{"formula": "the gas-phase protolysis YCl3 + HI → YCl2I + HCl", "xc": "collision-limit rate theory on PW6B95-D3(BJ)//ωB97X-D3(BJ)", "remark": "the same calculation in ωB97M-V missed its lab check on rates; no saddle was found, and the real rate may be far lower", "log10 of an upper limit on the rate constant (cm³ molecule⁻¹ s⁻¹) at 100 °C in the high-pressure limit": -10.2, "log10 of an upper limit on the rate constant (cm³ molecule⁻¹ s⁻¹) at 200 °C in the high-pressure limit": -10.1, "log10 of an upper limit on the rate constant (cm³ molecule⁻¹ s⁻¹) at 300 °C in the high-pressure limit": -9.9, "log10 of an upper limit on the rate constant (cm³ molecule⁻¹ s⁻¹) at 400 °C in the high-pressure limit": -9.8}
{"formula": "gas-phase ligand-exchange reaction HfH(CH3O)3 + BH3 → HfH2(CH3O)2 + BH2OCH3", "xc": "collision-limit rate theory on ωB97M-V//ωB97X-D3(BJ)", "remark": "not checked against measurements; no saddle was found, and the real rate may be far lower; the pair may be trapped as a complex", "log10 of an upper limit on the rate constant (cm³ molecule⁻¹ s⁻¹) at 100 °C in the high-pressure limit": -11.6, "log10 of an upper limit on the rate constant (cm³ molecule⁻¹ s⁻¹) at 200 °C in the high-pressure limit": -10.7, "log10 of an upper limit on the rate constant (cm³ molecule⁻¹ s⁻¹) at 300 °C in the high-pressure limit": -10.1, "log10 of an upper limit on the rate constant (cm³ molecule⁻¹ s⁻¹) at 400 °C in the high-pressure limit": -9.7}
{"formula": "the gas-phase insertion HfI4 + SiF2 → Hf(SiF2I)I3", "xc": "collision-limit rate theory on ωB97M-V//ωB97X-D3(BJ)", "remark": "this method missed its lab check on rates; no saddle was found, and the real rate may be far lower; may be far slower at low pressure; the bond is only partly broken in the product", "log10 of an upper limit on the rate constant (cm³ molecule⁻¹ s⁻¹) at 100 °C in the high-pressure limit": -10.2, "log10 of an upper limit on the rate constant (cm³ molecule⁻¹ s⁻¹) at 200 °C in the high-pressure limit": -10.8, "log10 of an upper limit on the rate constant (cm³ molecule⁻¹ s⁻¹) at 300 °C in the high-pressure limit": -11.3, "log10 of an upper limit on the rate constant (cm³ molecule⁻¹ s⁻¹) at 400 °C in the high-pressure limit": -11.6}
{"formula": "gas-phase protolysis Ru(acac)2(CO)2 + CH3CH(CH3)OH → Ru(CH3CH(CH3)O)(acac)(CO)2 + Hacac", "case": "Hacac: acetylacetone (enol), acac: acetylacetonate", "xc": "collision-limit rate theory on r²SCAN-D4//ωB97X-D3(BJ)", "remark": "the same calculation in ωB97M-V missed its lab check on rates; no saddle was found, and the real rate may be far lower", "log10 of an upper limit on the rate constant (cm³ molecule⁻¹ s⁻¹) at 100 °C in the high-pressure limit": -26.2, "log10 of an upper limit on the rate constant (cm³ molecule⁻¹ s⁻¹) at 200 °C in the high-pressure limit": -22.5, "log10 of an upper limit on the rate constant (cm³ molecule⁻¹ s⁻¹) at 300 °C in the high-pressure limit": -20.0, "log10 of an upper limit on the rate constant (cm³ molecule⁻¹ s⁻¹) at 400 °C in the high-pressure limit": -18.3}
{"formula": "the gas-phase protolysis Ni(CH3O)Cl + CH3OH → Ni(CH3O)2 + HCl", "xc": "collision-limit rate theory on PW6B95-D3(BJ)//ωB97X-D3(BJ)", "remark": "the same calculation in ωB97M-V missed its lab check on rates; no saddle was found, and the real rate may be far lower", "log10 of an upper limit on the rate constant (cm³ molecule⁻¹ s⁻¹) at 100 °C in the high-pressure limit": -20.8, "log10 of an upper limit on the rate constant (cm³ molecule⁻¹ s⁻¹) at 200 °C in the high-pressure limit": -18.7, "log10 of an upper limit on the rate constant (cm³ molecule⁻¹ s⁻¹) at 300 °C in the high-pressure limit": -17.3, "log10 of an upper limit on the rate constant (cm³ molecule⁻¹ s⁻¹) at 400 °C in the high-pressure limit": -16.3}
{"formula": "the gas-phase ligand exchange Zr(N(CH3)2)4 + AlH3 → ZrH(N(CH3)2)3 + AlH2(N(CH3)2)", "xc": "collision-limit rate theory on r²SCAN-D4//ωB97X-D3(BJ)", "remark": "not checked against measurements; no saddle was found, and the real rate may be far lower; the pair may be trapped as a complex", "log10 of an upper limit on the rate constant (cm³ molecule⁻¹ s⁻¹) at 100 °C in the high-pressure limit": -9.4, "log10 of an upper limit on the rate constant (cm³ molecule⁻¹ s⁻¹) at 200 °C in the high-pressure limit": -9.3, "log10 of an upper limit on the rate constant (cm³ molecule⁻¹ s⁻¹) at 300 °C in the high-pressure limit": -9.3, "log10 of an upper limit on the rate constant (cm³ molecule⁻¹ s⁻¹) at 400 °C in the high-pressure limit": -9.3}
{"formula": "gas-phase ligand-exchange reaction TaH3Cl2 + BH3 → TaH4Cl + BH2Cl", "xc": "collision-limit rate theory on r²SCAN-D4//ωB97X-D3(BJ)", "remark": "not checked against measurements; no saddle was found, and the real rate may be far lower; the pair may be trapped as a complex", "log10 of an upper limit on the rate constant (cm³ molecule⁻¹ s⁻¹) at 100 °C in the high-pressure limit": -24.1, "log10 of an upper limit on the rate constant (cm³ molecule⁻¹ s⁻¹) at 200 °C in the high-pressure limit": -20.7, "log10 of an upper limit on the rate constant (cm³ molecule⁻¹ s⁻¹) at 300 °C in the high-pressure limit": -18.5, "log10 of an upper limit on the rate constant (cm³ molecule⁻¹ s⁻¹) at 400 °C in the high-pressure limit": -16.9}
{"formula": "the gas-phase ligand exchange Sc(N(CH3)2)3 + Zn(C2H5)2 → Sc(N(CH3)2)2(C2H5) + Zn(N(CH3)2)(C2H5)", "xc": "collision-limit rate theory on r²SCAN-D4//ωB97X-D3(BJ)", "remark": "not checked against measurements; no saddle was found, and the real rate may be far lower", "log10 of an upper limit on the rate constant (cm³ molecule⁻¹ s⁻¹) at 100 °C in the high-pressure limit": -18.4, "log10 of an upper limit on the rate constant (cm³ molecule⁻¹ s⁻¹) at 200 °C in the high-pressure limit": -16.2, "log10 of an upper limit on the rate constant (cm³ molecule⁻¹ s⁻¹) at 300 °C in the high-pressure limit": -14.8, "log10 of an upper limit on the rate constant (cm³ molecule⁻¹ s⁻¹) at 400 °C in the high-pressure limit": -13.8}